pristine Mo(110) slab, band of the C-H stretch of CH3 bonded to C (the higher in wavenumber of 2 such; one mode per cell) at the reacting site after the step ZnEt2 → ZnEt* + Et*, cell covering 1.1 square nanometres / rev-vdW-DF2 (remark: the product may have lower forms) / mean length of the stretching bonds: 1.100 Å
hydroxylated (-111)-oriented monoclinic HfO<sub>2</sub> surface with 2.3 × 10¹⁴ terminal and 2.3 × 10¹⁴ bridging OH per cm², band of the Hf-O stretch of OH bonded to two Hf (mixed with the bend of OH bonded to two Hf; antisymmetric Hf-O stretch of O bonded to four Hf; the lower in wavenumber of 2 such; one mode per cell) at the reacting site before the step O-H* + O-Hf(OH)3* → (O)2Hf(OH)2* + H2O (earlier: HfCl4 binds at O-H and loses Cl as HCl, then H2O replaces the grafted group's Cl with OH, releasing HCl (three times)), cell covering 1.3 square nanometres / PBEsol / mean length of the stretching bonds: 2.172 Å
β-phase Si<sub>3</sub>N<sub>4</sub> (0001) surface with areal densities of 6.0 NH<sub>2</sub>/nm² and 6.0 NH/nm², band of the less bonded N-H stretch of hydrogen-bonded NH2 bonded to Hf and Si (one mode per cell) at the reacting site before the step N-HfCl3* + N2H4 → N-HfCl2(NHNH2)* + HCl (earlier: HfCl4 binds at N-H and loses Cl as HCl), cell covering 1.5 square nanometres / r²SCAN+rVV10 / mean length of the stretching bonds: 1.017 Å / Cartesian force constant between the bond's two atoms (along the bond): 39.4 eV/Å² / hydrogen-bond length from H to Cl: 2.51 Å
hydroxylated monoclinic ZrO2(-111), with 4.5 bridging OH per nm², band of the Zr-O stretch of O bonded to Hf and Zr (mixed with the antisymmetric Zr-O stretch of O bonded to Hf and three Zr; one mode per cell) at the reacting site after the step O-HfCl3* + H2O → O-HfCl2(OH)* + HCl (earlier: HfCl4 binds at O-H and loses Cl as HCl), 1.3 nm² cell / PBEsol (remark: the product may have lower forms) / mean length of the stretching bonds: 1.987 Å
amorphous SiO2 with 4.1 OH per nm², band of the Si-O stretch of OH bonded to Si (one mode per cell) at the reacting site after the step O-H* + (O)2Hf(NEtMe)2* → (O)3Hf(NEtMe)* + HNEtMe (earlier: Hf(NEtMe)4 binds at O-H and loses NEtMe as HNEtMe, then the grafted group loses NEtMe as HNEtMe to another O-H), 1.5 nm² cell / rev-vdW-DF2 (remark: one small patch, and a learned potential made the glass; the product may have lower forms) / mean length of the stretching bonds: 1.610 Å
pristine Ir(111) slab, band of the C-O stretch of CO bonded to three Ir (one mode per cell) at the reacting site after the step CoCp(CO)2 → Co(C5H5)(CO)* + CO*, cell covering 1.0 square nanometres / PBEsol (remark: the product may have lower forms) / mean length of the stretching bonds: 1.202 Å
InAs(110) (bare), band of the As-Si stretch of Si bonded to As and three C (one mode per cell) at the reacting site after the step SiMe3(NMe2) → SiMe3* + NMe2*, cell covering 1.6 square nanometres / rev-vdW-DF2 (remark: the product may have lower forms) / mean length of the stretching bonds: 2.387 Å
pristine Ru(0001) slab, band of the Ru-F stretch of F bonded to Ru and W (mixed with the Ru-W stretch of W bonded to four F and three Ru; one mode per cell) at the reacting site before the step WF4* → WF3* + F* (earlier: WF6 dissociates at its bond to F, then the fragment gives F to the face), cell covering 1.0 square nanometres / rev-vdW-DF2 / mean length of the stretching bonds: 2.253 Å